Calculated properties

OFR2 predicts that Au at the Pt position (AuPt) (11-fold site) in Pt₂Ge in P31m (substitution level 1/18) (remark: doubtful: it includes the strain energy of another functional's geometry) has a ΔE_sub of 0.40 eV.
SOGGA predicts that ZrPd3 in I4/mmm has a lowest Γ-point phonon frequency excluding acoustic modes (imaginary reported as negative) of 145.6 cm-1.
DFT (r2SCAN) gives a neutral Ba-site vacancy (VBa) (next to 3 N) in Ba₆PN₂ in P1̄ (36-site supercell) a DOS within ~0.4 eV of EF of 0.409 states/eV per atom.
HISS predicts that Ge at the Si position (GeSi) in Zr₃SiN in Cmcm (substitution level 1/6) has a DOS within ~0.4 eV of EF of 0.343 states/eV per atom.
DFT (PBEsol) predicts that Ni at the Pd position (NiPd) (site 2 of 5) in Sn₃Pd₁₂Pt in P4/mmm (substitution level 1/24) has a calculated occupied-unoccupied gap of 0.000 eV.
DFT (r2SCAN) gives F substituting for O in IrO2 in Pa-3 (1 in 16) an a-axis length of 4.918 Å, an average of the 3 shortest interatomic distances from the doping site of 2.088 Å and a volumetric strain based on volume per atom of 0.972 %.
WC gives Te at the Se position (TeSe) in Zr₂Se in P6₃/mmc (substitution level 1/8) a DOS within ~0.4 eV of EF of 0.617 states/eV per atom.
DFT (r2SCAN) predicts that a neutral La-on-Al antisite (next to 8 Al and 1 Fe) in LaFeAl11 in P-1 (26-atom cell) has an average outward relaxation of the first-neighbor shell around the defect of 0.208 Å and a largest atomic shift in the host crystal of 0.814 Å.
PBEsol+DMFT predicts that FeB in Cmcm has a highest long-lived on-site d-electron moment in the paramagnetic (PM) phase of 0.983 μB and a maximum instantaneous local moment of a d shell of 1.927 μB.
PBEsol+SOC predicts that the (101̄1) ZnNi₄ surface in R3̄m (4.3 Å thick) has a magnetic moment per atom of 0.39 μB/atom.
r²SCAN+D3(BJ) predicts that P at the S position (PS) in Zn₃CdS₂Se₂ in P4̄m2 (substitution level 1/8) has a ΔE_sub of 2.52 eV.
hybrid DFT (HSE06) predicts that the (101̄0) Cu₅Si surface in P6̄2m (3.8 Å thick) has a work function φ of 3.97 eV.